Computed values

* tetragonal RuO2 in P4_2/mnm, Cl_i diffusion, Cl on the O site with that atom kicked out in the ground state, along the fastest diffusion direction, [001], at 1 bar Cl2, assuming a dilute solution and no compound formation: r²SCAN+rVV10 + harmonic transition-state theory on rescaled r²SCAN geometries and vibrations (remark: not checked against measurements; run without spin, though r2SCAN would give the crystal moments; one saddle of the network is mostly a move of host atoms, with an assumed prefactor; an unconverged hop may be higher; reaching this path from the most stable site may cost more) common logarithm of the permeability coefficient in atoms per metre per second at 100 °C -62.6, common logarithm of the permeability coefficient in atoms per metre per second at 400 °C -27.0, common logarithm of the permeability coefficient in atoms per metre per second at 800 °C -10.4
* hexagonal Co in P6_3/mmc, C_i diffusion, FM order, maximum over all directions, reached in the (001) plane, CH4/H2 atmosphere with 1 bar of each gas, extrapolated from the dilute limit with compound formation suppressed: PBEsol + harmonic transition-state theory on rescaled RPBE geometries and vibrations (remark: the same calculation in RPBE missed its lab check on diffusivities; beyond the dilute limit, so only a formal value) common logarithm of the permeability coefficient in atoms per metre per second at 800 °C 14.7
* trigonal V2N in P-31m, F_i diffusion, parallel to the (001) plane, where diffusion is fastest, p(F2) = 1 bar, dilute limit, compound formation neglected: r²SCAN+rVV10 + harmonic transition-state theory on rescaled r²SCAN geometries and vibrations (remark: not checked against measurements; reaching this path from the most stable site may cost more; beyond the dilute limit, so only a formal value) common logarithm of the permeability coefficient in atoms per metre per second at 100 °C 17.8, common logarithm of the permeability coefficient in atoms per metre per second at 400 °C 17.6, common logarithm of the permeability coefficient in atoms per metre per second at 800 °C 17.6
* Al in Fm-3m, P migration by the interstitial mechanism, under 1 bar of P2, as if the solution stayed dilute and no compound formed: r²SCAN+rVV10 + harmonic transition-state theory on rescaled r²SCAN geometries and vibrations (remark: not checked against measurements; the barrier differs much at the rougher settings that chose the path) common logarithm of the permeability coefficient in atoms per metre per second at 100 °C -6.7, common logarithm of the permeability coefficient in atoms per metre per second at 400 °C 4.0, common logarithm of the permeability coefficient in atoms per metre per second at 800 °C 9.0
* cubic Ni in Fm-3m, Br_i diffusion, FM, p(Br2) = 1 bar, dilute-solution approximation, compound formation neglected: PBEsol + harmonic transition-state theory on rescaled RPBE geometries and vibrations (remark: not checked against measurements; the small cell strains the interstitial, raising its energy; the small cell strains the saddle, raising its energy) common logarithm of the permeability coefficient in atoms per metre per second at 100 °C -73.7, common logarithm of the permeability coefficient in atoms per metre per second at 400 °C -33.1, common logarithm of the permeability coefficient in atoms per metre per second at 800 °C -14.2
* cubic TaC in Fm-3m, S_i diffusion, S replacing C at rest, the C atom kicked out, gas reference S2 at 1 bar, dilute, no compounds formed: PBEsol + harmonic transition-state theory on rescaled r²SCAN geometries and vibrations (remark: not checked against measurements; the small cell strains the interstitial, raising its energy; the small cell strains the saddle, raising its energy) common logarithm of the permeability coefficient in atoms per metre per second at 100 °C -104.5, common logarithm of the permeability coefficient in atoms per metre per second at 400 °C -50.2, common logarithm of the permeability coefficient in atoms per metre per second at 800 °C -25.0
* Ni3Al in Pm-3m, Br migration by the interstitial mechanism, on the way Br takes a site of Ni and pushes that atom out, under 1 bar each of HBr and H2, as if the solution stayed dilute and no compound formed: PBEsol + harmonic transition-state theory on rescaled r²SCAN geometries and vibrations (remark: not checked against measurements; run without spin, though r2SCAN would give the crystal moments; the small cell strains the interstitial, raising its energy; the small cell strains the saddle, raising its energy) common logarithm of the permeability coefficient in atoms per metre per second at 100 °C -71.8, common logarithm of the permeability coefficient in atoms per metre per second at 400 °C -32.2, common logarithm of the permeability coefficient in atoms per metre per second at 800 °C -13.9
* TiAl in P4/mmm, Cl migration by the interstitial mechanism, in the fastest direction, along [001], under 1 bar each of HCl and H2, as if the solution stayed dilute and no compound formed: r²SCAN+rVV10 + harmonic transition-state theory on rescaled r²SCAN geometries and vibrations (remark: not checked against measurements; run without spin, though r2SCAN would give the crystal moments) common logarithm of the permeability coefficient in atoms per metre per second at 100 °C -44.5, common logarithm of the permeability coefficient in atoms per metre per second at 400 °C -16.7, common logarithm of the permeability coefficient in atoms per metre per second at 800 °C -3.8
* cubic HfN in Fm-3m, P_i diffusion, P_N at rest (N ejected), p(PH3) = p(H2) = 1 bar, infinite dilution, compound formation suppressed: RPBE + harmonic transition-state theory on rescaled r²SCAN geometries and vibrations (remark: not checked against measurements; the small cell strains the interstitial, raising its energy; the small cell strains the saddle, raising its energy) common logarithm of the permeability coefficient in atoms per metre per second at 100 °C -96.2, common logarithm of the permeability coefficient in atoms per metre per second at 400 °C -42.9, common logarithm of the permeability coefficient in atoms per metre per second at 800 °C -18.1
* cubic CoSi in P2_13, H_i diffusion, in H2 at 1 bar, quantum tunnelling not included, treated as a dilute solid solution with no compound phases: r²SCAN+rVV10 + harmonic transition-state theory on rescaled r²SCAN geometries and vibrations (remark: not checked against measurements; one hop wasn't confirmed by a DFT saddle, so a barrier may be higher) common logarithm of the permeability coefficient in atoms per metre per second at 100 °C -5.9, common logarithm of the permeability coefficient in atoms per metre per second at 400 °C 5.3, common logarithm of the permeability coefficient in atoms per metre per second at 800 °C 10.6